compound & space group & theory & cell volume per atom [A^3/atom] \\
\hline
rhombohedral Rb$_3$TaO$_4$ & R3m, #160 & DFT (r2SCAN) & 22.1 \\
tetragonal MgMn$_2$H & I$\bar{4}$m2, #119 & DFT (r2SCAN) & 13.3 \\
Cu4TiS4 & I-42m & r2SCAN+D4 & 16.9 \\
trigonal ZnScON & P3m1, #156 & DFT (r2SCAN) & 11.5 \\